r2SCAN shifted to the HSE06 gap predicts that alumotantite (aluminium tantalate) has a RI (long-wavelength limit) of 2.06, an ε∞ of 4.25, an optical constant n at 589 nm of 2.11, a zero-frequency electronic birefringence Δn(0) of 0.064, a 589 nm birefringence of 0.077 and an Abbe number of 34. r2SCAN+U+rVV10 shifted to the HSE06 gap gives Cl5 Cs2 Mo1 S1 in I4mm a RI (long-wavelength limit) of 2.03, an ε∞ of 4.10, an optical constant n at 589 nm of 2.23, a zero-frequency electronic birefringence Δn(0) of 0.326, a 589 nm birefringence of 0.579 and a photon energy at which the direct absorption coefficient reaches 1 μm⁻¹ of 2.33 eV.